Computed values

Task: estimate the PET-OMAD-S (machine-learned potential) result for orthorhombic TaTiRu₂Rh₂Co₂ (Pmmm) (biaxially strained by +2.4% in the (001) plane, cell otherwise fixed).
Answer: ΔE vs. the undeformed cell 24.82 meV per atom and direction-averaged in-plane stress σip (positive for tension) 11.97 GPa

Q: What does MACE-MPA-0 (machine-learned potential) give for Mo2Ru5Co (Amm2) (+1% biaxial strain in the (010) plane)?
A: The ΔE vs. the undeformed cell is 4.801 meV per atom and the direction-averaged in-plane stress σip (positive for tension) is 5.412 GPa.

Q: What does PET-OMAD-S (machine-learned potential) give for trigonal ZrTi₂N₃ (P3̄m1) (uniaxially strained by -1.5% along [0001])?
A: The ΔE vs. the undeformed cell is 1.897 meV per atom and the axial stress under uniaxial loading (tensile positive) is -3.873 GPa.

Task: estimate the PET-OMat-S+D3(BJ) (machine-learned potential) result for tetragonal Ba₂ZrSnO₆ (P4/mmm) (biaxial ε∥ = -0.5%, (001) plane).
Answer: ΔE vs. the undeformed cell 0.734 meV per atom and direction-averaged in-plane stress σip (positive for tension) -1.607 GPa

Task: estimate the PBE result for monoclinic HfWO₅ (Pm) (uniaxially strained by +2.25% along [100]).
Answer: ΔE vs. the undeformed cell 2.605 meV per atom and axial stress under uniaxial loading (tensile positive) 2.692 GPa

Task: estimate the PBE result for orthorhombic GaAl₃PSbAs₂ (Amm2) (biaxial ε∥ = +2.4%, (001) plane).
Answer: ΔE vs. the undeformed cell 8.463 meV per atom and direction-averaged in-plane stress σip (positive for tension) 2.257 GPa

Task: estimate the MACE-MPA-0 (machine-learned potential) result for orthorhombic ZrV₄N₅ (Immm) ([100] axis strained by +2.4%, remaining dimensions unchanged).
Answer: ΔE vs. the undeformed cell 4.961 meV per atom and axial stress under uniaxial loading (tensile positive) 6.828 GPa

Q: What does SevenNet-l3i5 (machine-learned potential) give for tetragonal Sc₃P₂ (P4/m) (biaxial ε∥ = -1%, (001) plane)?
A: The ΔE vs. the undeformed cell is 2.029 meV per atom and the direction-averaged in-plane stress σip (positive for tension) is -1.726 GPa.

Task: estimate the PET-OMat-S (machine-learned potential) result for tetragonal Mn₃Fe₃Sn₂N₂ (P4̄m2) (biaxial ε∥ = +1.6%, (100) plane).
Answer: ΔE vs. the undeformed cell 3.588 meV per atom and direction-averaged in-plane stress σip (positive for tension) 2.971 GPa

Q: What does PET-OMat-S (machine-learned potential) give for cubic ReO3 (Pm-3m) (+0.5% biaxial strain in the (110) plane)?
A: The ΔE vs. the undeformed cell is 0.880 meV per atom and the direction-averaged in-plane stress σip (positive for tension) is 2.054 GPa.

Task: estimate the GFN1-xTB (tight binding) result for GaAl2As3 (P3m1) (+1.6% uniaxial strain along [1-100]).
Answer: ΔE vs. the undeformed cell 1.384 meV per atom and axial stress under uniaxial loading (tensile positive) 1.255 GPa

Q: What does LDA give for a 2D sheet of Si₃C₅ (biaxial strain ε∥ = -0.8%)?
A: The ΔE vs. the undeformed cell is 2.398 meV per atom and the mean in-plane 2D stress (positive = tensile) is -2.561 N/m.

Q: What does MACE-MPA-0 (machine-learned potential) give for orthorhombic Cu₂CoPtAl₄ (Cmmm) (biaxial ε∥ = -2%, (100) plane) (remark: doubtful: it relaxed to a cell whose proportions differ from the given one's by over 8%)?
A: The ΔE vs. the undeformed cell is 2.758 meV per atom and the direction-averaged in-plane stress σip (positive for tension) is -1.757 GPa.

Task: estimate the RPBE result for ZnO (F-43m) (+3% uniaxial strain along [111]).
Answer: ΔE vs. the undeformed cell 6.173 meV per atom and axial stress under uniaxial loading (tensile positive) 4.838 GPa

Task: estimate the MACE-MPA-0 (machine-learned potential) result for hexagonal molybdenum mononitride (P6₃/mmc) (uniaxially strained by -0.8% along [0001]).
Answer: ΔE vs. the undeformed cell 1.484 meV per atom and axial stress under uniaxial loading (tensile positive) -5.994 GPa

Task: estimate the r2SCAN result for orthorhombic potassium metaniobate (Amm2) (biaxial ε∥ = -0.75%, (100) plane) (remark: doubtful: it includes the strain energy of another functional's geometry).
Answer: ΔE vs. the undeformed cell 3.316 meV per atom